{"formula": "Sc4SbS3", "sg": "P63/mmc", "xc": "DFT (r2SCAN)", "ħω_p (intraband, unscreened) [eV]": 3.43, "minimum Drude plasma frequency over polarization directions [eV]": 1.56, "lowest-energy plasmon [eV]": 18.81, "plasmonic figure of merit −ε′/ε″ at 633 nm": 0.65, "solar absorptivity of the opaque material [%]": 42, "visible transmittance T_vis at a film thickness of 10 nm [%]": 56}
{"formula": "NiZnAl4", "sg": "I4_1/amd", "xc": "DFT (r2SCAN)", "ħω_p (intraband, unscreened) [eV]": 7.02, "minimum Drude plasma frequency over polarization directions [eV]": 6.91, "lowest-energy plasmon [eV]": 16.06, "solar absorptivity of the opaque material [%]": 33, "visible transmittance T_vis at a film thickness of 10 nm [%]": 34, "width of the hyperbolic frequency range [eV]": 0.00}
{"formula": "Zr2Zn3", "sg": "P4/mbm", "xc": "DFT (r2SCAN)", "ħω_p (intraband, unscreened) [eV]": 1.99, "minimum Drude plasma frequency over polarization directions [eV]": 1.72, "lowest-energy plasmon [eV]": 14.84, "plasmonic figure of merit −ε′/ε″ at 633 nm": 0.08, "solar absorptivity of the opaque material [%]": 41, "visible transmittance T_vis at a film thickness of 10 nm [%]": 20}
{"formula": "V3Cr8Al", "sg": "P3m1", "xc": "DFT (r2SCAN)", "ħω_p (intraband, unscreened) [eV]": 2.76, "minimum Drude plasma frequency over polarization directions [eV]": 1.95, "lowest-energy plasmon [eV]": 21.31, "solar absorptivity of the opaque material [%]": 36, "visible transmittance T_vis at a film thickness of 10 nm [%]": 10, "width of the hyperbolic frequency range [eV]": 0.00}
{"formula": "Y10Ge3As3", "sg": "P-62m", "xc": "DFT (r2SCAN)", "ħω_p (intraband, unscreened) [eV]": 2.06, "minimum Drude plasma frequency over polarization directions [eV]": 1.94, "lowest-energy plasmon [eV]": 15.06, "solar absorptivity of the opaque material [%]": 55, "visible transmittance T_vis at a film thickness of 10 nm [%]": 33, "width of the hyperbolic frequency range [eV]": 0.00}
{"formula": "Mg2Cu3Au4", "sg": "C2/m", "xc": "DFT (r2SCAN)", "ħω_p (intraband, unscreened) [eV]": 7.14, "minimum Drude plasma frequency over polarization directions [eV]": 6.77, "plasmonic figure of merit −ε′/ε″ at 633 nm": 2.4, "solar absorptivity of the opaque material [%]": 21, "visible transmittance T_vis at a film thickness of 10 nm [%]": 44, "width of the hyperbolic frequency range [eV]": 0.00}
{"formula": "Ta5Ga2Si", "sg": "I4/mcm", "xc": "DFT (r2SCAN)", "ħω_p (intraband, unscreened) [eV]": 3.26, "lowest-energy plasmon [eV]": 20.20, "solar absorptivity of the opaque material [%]": 46, "visible transmittance T_vis at a film thickness of 10 nm [%]": 25, "width of the hyperbolic frequency range [eV]": 0.00, "average imaginary part of the interband relative permittivity (800–2500 nm)": 33}
{"formula": "Li2RhGe2", "sg": "R-3m", "xc": "DFT (r2SCAN)", "ħω_p (intraband, unscreened) [eV]": 5.84, "minimum Drude plasma frequency over polarization directions [eV]": 5.40, "lowest-energy plasmon [eV]": 18.49, "plasmonic figure of merit −ε′/ε″ at 633 nm": 0.22, "solar absorptivity of the opaque material [%]": 43, "visible transmittance T_vis at a film thickness of 10 nm [%]": 30}
{"formula": "SmB2C2", "sg": "P4/mbm", "xc": "DFT (r2SCAN)", "ħω_p (intraband, unscreened) [eV]": 5.20, "minimum Drude plasma frequency over polarization directions [eV]": 5.10, "lowest-energy plasmon [eV]": 1.63, "width of the transparent region above the plasmon frequency [eV]": 0.00, "solar absorptivity of the opaque material [%]": 49, "visible transmittance T_vis at a film thickness of 10 nm [%]": 65}
{"formula": "SrAuZnGa2", "sg": "I-4m2", "xc": "DFT (r2SCAN)", "ħω_p (intraband, unscreened) [eV]": 5.96, "minimum Drude plasma frequency over polarization directions [eV]": 5.85, "lowest-energy plasmon [eV]": 12.09, "plasmonic figure of merit −ε′/ε″ at 633 nm": 0.27, "solar absorptivity of the opaque material [%]": 35, "visible transmittance T_vis at a film thickness of 10 nm [%]": 28}
{"formula": "NbPd5Zn4", "sg": "P4/mmm", "xc": "DFT (r2SCAN)", "ħω_p (intraband, unscreened) [eV]": 5.55, "minimum Drude plasma frequency over polarization directions [eV]": 5.45, "plasmonic figure of merit −ε′/ε″ at 633 nm": 0.63, "solar absorptivity of the opaque material [%]": 34, "visible transmittance T_vis at a film thickness of 10 nm [%]": 30, "width of the hyperbolic frequency range [eV]": 0.00}
{"formula": "ordered LaGa1.5Al1.5", "sg": "P-6m2", "xc": "DFT (r2SCAN)", "ħω_p (intraband, unscreened) [eV]": 3.58, "minimum Drude plasma frequency over polarization directions [eV]": 2.64, "lowest-energy plasmon [eV]": 13.38, "plasmonic figure of merit −ε′/ε″ at 633 nm": 0.31, "solar absorptivity of the opaque material [%]": 38, "visible transmittance T_vis at a film thickness of 10 nm [%]": 18}
{"formula": "Mg8Rh2Ag", "sg": "C2/m", "xc": "DFT (r2SCAN)", "ħω_p (intraband, unscreened) [eV]": 4.98, "minimum Drude plasma frequency over polarization directions [eV]": 4.75, "lowest-energy plasmon [eV]": 11.67, "plasmonic figure of merit −ε′/ε″ at 633 nm": 0.35, "solar absorptivity of the opaque material [%]": 32, "visible transmittance T_vis at a film thickness of 10 nm [%]": 24}
{"formula": "LaPd4Ag", "sg": "F-43m", "xc": "DFT (r2SCAN)", "ħω_p (intraband, unscreened) [eV]": 3.97, "lowest-energy plasmon [eV]": 9.23, "solar absorptivity of the opaque material [%]": 43, "visible transmittance T_vis at a film thickness of 10 nm [%]": 22, "average imaginary part of the interband relative permittivity (800–2500 nm)": 33}
{"formula": "BaPdSnBi", "sg": "Cmcm", "xc": "r2SCAN+rVV10", "ħω_p (intraband, unscreened) [eV]": 3.89, "minimum Drude plasma frequency over polarization directions [eV]": 2.71, "lowest-energy plasmon [eV]": 11.37, "plasmonic figure of merit −ε′/ε″ at 633 nm": 0.26, "solar absorptivity of the opaque material [%]": 44, "visible transmittance T_vis at a film thickness of 10 nm [%]": 33}
{"formula": "Ti6IrC4", "sg": "Cmcm", "xc": "DFT (r2SCAN)", "ħω_p (intraband, unscreened) [eV]": 2.23, "minimum Drude plasma frequency over polarization directions [eV]": 1.89, "lowest-energy plasmon [eV]": 11.71, "solar absorptivity of the opaque material [%]": 45, "visible transmittance T_vis at a film thickness of 10 nm [%]": 23, "width of the hyperbolic frequency range [eV]": 0.00}